## Mg2Co3O8 in P-1
r2SCAN+U results
closest Co–O contact distance: 1.77 Å
closest Mg–O contact distance: 2.05 Å

## C12H14N8S2 in C2/c
r2SCAN+rVV10 results
closest C–H contact distance: 1.08 Å
N–N nearest-neighbor distance: 1.29 Å
closest C–N contact distance: 1.33 Å
C–C nearest-neighbor distance: 1.39 Å
closest C–S contact distance: 1.72 Å

## PdC10N2H10Cl4 in C2/m
r2SCAN+rVV10 results
closest N–H contact distance: 1.03 Å
closest H–C contact distance: 1.08 Å
C–C nearest-neighbor distance: 1.38 Å
closest Pd–Cl contact distance: 2.31 Å

## CsTbGeBr6 in P312
r2SCAN+rVV10 results
closest Ge–Br contact distance: 2.80 Å
closest Tb–Br contact distance: 2.80 Å
closest Cs–Br contact distance: 3.56 Å

## KLiPbF4 in P2_1/m
r²SCAN results
closest Li–F contact distance: 1.80 Å
closest Pb–F contact distance: 2.41 Å
closest K–F contact distance: 2.63 Å

## CrRhAs2 in Pmn2_1
r²SCAN results
closest Cr–As contact distance: 2.45 Å
closest Rh–As contact distance: 2.47 Å

## SrYCuSe3 in Cmcm
r²SCAN results
closest Cu–Se contact distance: 2.44 Å
closest Y–Se contact distance: 2.86 Å
closest Sr–Se contact distance: 3.11 Å

## Sr5ZrTi4O15 in R-3m
r²SCAN results
closest Ti–O contact distance: 1.93 Å
closest Zr–O contact distance: 2.06 Å
closest Sr–O contact distance: 2.74 Å

## PaNS in P4/nmm
r²SCAN results
closest Pa–N contact distance: 2.28 Å
closest Pa–S contact distance: 2.98 Å

## C5H11NO in Fdd2
r2SCAN+rVV10 results
closest H–O contact distance: 1.01 Å
closest H–N contact distance: 1.02 Å
closest C–H contact distance: 1.09 Å

## NaCu2AcF8 in I422
r2SCAN+U results
closest Cu–F contact distance: 1.89 Å
closest Na–F contact distance: 2.45 Å
closest Ac–F contact distance: 2.50 Å

## TiNb5C6 in C2/m
r²SCAN results
closest Ti–C contact distance: 2.20 Å
closest Nb–C contact distance: 2.22 Å